Sr2Au2Al3 (space group C2/m) by r²SCAN => quadrupole coupling size (Au) 173 MHz, highest NQR line (Au) 94.4 MHz
monoclinic AuZn₂Na₃O₆ (space group No. 12) by r²SCAN => quadrupole coupling size (Au) 21.7 MHz, highest NQR line (Au) 11.4 MHz
ludwigite-type MgFe₂O₅B by r²SCAN+U shifted to the HSE06 gap => direct absorption at 589 nm 6.0 per μm
tetragonal InAuRh₂ (space group No. 123) by r²SCAN => field gradient Vzz (In) -0.17 ×10²¹ V/m², quadrupole coupling size (In) 3.14 MHz, highest NQR line (In) 0.523 MHz
monoclinic CdC₆O₄Cl₂·3H₂O (space group No. 15) by HSE06+SOC => undoped conductivity over relaxation time (900 K) 1.3e-05 ×10¹⁸ per Ω m s
Y11Mg9Co4 (space group Cmmm) by r²SCAN => field gradient Vzz (Co) 1.84 ×10²¹ V/m², field gradient's asymmetry (Co) 0.45, quadrupole coupling size (Co) 18.7 MHz, highest NQR line (Co) 3.93 MHz
monoclinic Pt₆Co₅Mn (space group No. 10) by r²SCAN => field gradient's asymmetry (Mn) 0.06
cubic Au₆Ca₂Si (space group No. 225) by r²SCAN => field gradient Vzz (Au) -13.7 ×10²¹ V/m², field gradient's asymmetry (Au) 0.00, quadrupole coupling size (Au) 182 MHz, highest NQR line (Au) 90.9 MHz
TiNbMnFe (space group P4mm) by r²SCAN+SOC => magnetic anisotropy constant 0.031 MJ/m³, magnetic anisotropy energy 0.011 meV per magnetic atom
cubic Si(111) with a tetragonal AgAlSe₂(110) overlayer by r²SCAN+rVV10 => work of separation 1.26 J/m², interface dipole -0.04 eV
rhombohedral ordered Cd₀.₂Zn₀.₈Se (space group No. 160), holes by HSE06+SOC => highest power factor over relaxation time (with a coefficient of at least 100 microvolt per K, 900 K) 18 ×10¹⁰ W/(m K² s)
trigonal ordered Hg₀.₅Cd₀.₅Se (space group No. 156) by HSE06+SOC => undoped conductivity over relaxation time (a, 300 K) 0.00013 ×10¹⁸ per Ω m s, undoped conductivity over relaxation time (a, 600 K) 0.035 ×10¹⁸ per Ω m s, undoped conductivity over relaxation time (a, 900 K) 0.28 ×10¹⁸ per Ω m s, undoped conductivity over relaxation time (c, 300 K) 0.00011 ×10¹⁸ per Ω m s, undoped conductivity over relaxation time (c, 600 K) 0.032 ×10¹⁸ per Ω m s, undoped conductivity over relaxation time (c, 900 K) 0.25 ×10¹⁸ per Ω m s